{"compound": "MgS2O7 (magnesium pyrosulfate)", "space_group": "P2_1", "method": "DFT (PBE)", "atomic volume [Å3/atom]": 14.3}
{"compound": "MnNiCuSb (manganese nickel copper antimonide)", "space_group": "F-43m", "method": "r2SCAN meta-GGA", "atomic volume [Å3/atom]": 14.4}